DFT results

PET-OMat-S (machine-learned potential) gives AuAg$_{3}$Se$_{2}$ (R32) a lowest Γ-point phonon frequency excluding acoustic modes (imaginary reported as negative) of 36.00 1/cm.